Computed values

When orthorhombic MnCaGeO4 (space group Pnma, orthorhombic) is calculated with r2SCAN+U, the atomic volume is 13.5 Å³/atom.
We ran r2SCAN+rVV10 on hexagonal SnTi4C3 (space group P6_3/mmc, hexagonal) and found that its heat of formation is -0.95 eV per atom.
We ran r2SCAN+rVV10 on tetragonal SnBeAg2S4 (space group I-42m, tetragonal) and found that its minimum anti-site pair energy is 0.82 eV.
We ran RPBE on the tetragonal Sn6Co4Gd (101) surface (space group I-42m, tetragonal) (remark: on (101), O next to Gd, H to Co and Gd) and found that its dissociation barrier of adsorbed H2O (RPBE) is 0.38 eV, its DFT-RPBE transition state energy for dissociative chemisorption of H2O is -0.351 eV and its RPBE dissociative adsorption energy of H2O (adjacent fragments) is -1.63 eV.
We ran G0W0 with spin-orbit coupling on orthorhombic VAgRb2Se4 (space group Fddd, orthorhombic) and found that its calculated VBM–CBM gap is 2.29 eV.
When tetragonal SnTb5Te4 (space group I4/m, tetragonal) is calculated with DFT (PBEsol), the modulus of rigidity (G) is 32 GPa and the elastic modulus is 83 GPa.
When the neutral S vacancy (V_S) in tetragonal Zn2SiS4 (space group I-4, tetragonal) is calculated with DFT (r2SCAN), the vacancy-induced change in total magnetic moment is 0.00 μB.
When hexagonal BaLiAs (space group P-6m2, hexagonal) is calculated with DFT (r2SCAN), the net magnetization is 0.00 μ_B/atom.
When K2Ca2Si2O7 (space group P63/mmc) is calculated with r2SCAN+rVV10, the atomic volume is 15.2 Å³/atom.
When tetragonal HgCs2F4 (space group I4/mmm, tetragonal) is calculated with r2SCAN+rVV10, the modulus of rigidity (G) is 11 GPa and the elastic modulus is 31 GPa.
When tetrataenite (NiFe) is calculated with DFT (r2SCAN), the Wulff shape elongation is 1.03, the flatness of the equilibrium crystal shape is 1, the area fraction of the dominant facet family in the Wulff shape is 40 %, the weighted surface energy of the Wulff shape is 2.49 J m⁻², the energy of formation for a particle 5 nanometres in size is 0.112 eV per atom and the Wulff crystal sphericity is 0.96.
When triclinic CrAu8Cs8I15Br8 (space group P1, triclinic) is calculated with r2SCAN+rVV10, the calculated density is 5.69 g/cm3, the energy relative to competing phases is 91 meV/atom, the crystal binding energy relative to isolated atoms is 2.73 eV per atom and the DOS at the Fermi level is 0.16 per eV per atom.
We ran DFT (r2SCAN) on Ti2Co3Sn (space group P-3m1) and found that its net magnetization is 0.50 μ_B/atom.
When monoclinic ordered AgAlSe1.5S0.5 (space group C2, monoclinic) is calculated with r2SCAN+rVV10, the modulus of rigidity (G) is 18 GPa and the elastic modulus is 49 GPa.
We ran DFT (r2SCAN) on the rhombohedral Al2Sr3O6 (01-12) surface (space group R-3, rhombohedral) and found that its surface energy is 1.16 J m⁻².
We ran the study of adsorption in HSE06 (starting from r2SCAN's structures) on the hexagonal Ga3Ti12Ge (0001) surface (space group P-6m2, hexagonal) (remark: on one of two sides that nearly tie) and found that its HSE06 adsorption energy of H is -1.542 eV.
When Ir7In (space group Fm-3m) is calculated with DFT (r2SCAN), the calculated density is 20.57 g/cm3, the energy relative to competing phases is 62 meV/atom, the crystal binding energy relative to isolated atoms is 6.50 eV per atom and the DOS at the Fermi level is 0.65 per eV per atom.
When orthorhombic CdCoDy (space group Cmcm, orthorhombic) is calculated with DFT (r2SCAN), the bulk modulus B is 70 GPa.
We ran hybrid DFT (HSE06) on tetragonal AlHg2CuS4 (space group I-4, tetragonal) and found that its calculated minimum vertical gap between the valence and conduction bands is 1.34 eV.
When the stannite ZnCu2GeTe4 (001) surface is calculated with DFT (r2SCAN), the IP is 4.72 eV.
We ran DFT (r2SCAN) on the rhombohedral GaPd3Li4 (01-12) surface (space group R-3m, rhombohedral) and found that its surface energy is 1.05 J m⁻².
When AlHf2N MAX phase is calculated with revTPSS, the heat of formation is -1.14 eV per atom.
When α-Al2O3 (space group R-3c) is calculated with hybrid DFT (HSE06), the calculated minimum vertical gap between the valence and conduction bands is 8.10 eV. Experimentally, it has a band gap of 8.8 eV (α (sapphire)).
We ran hybrid DFT (HSE06) on yavapaiite-type BaMoP2O8 and found that its calculated VBM–CBM gap is 2.04 eV.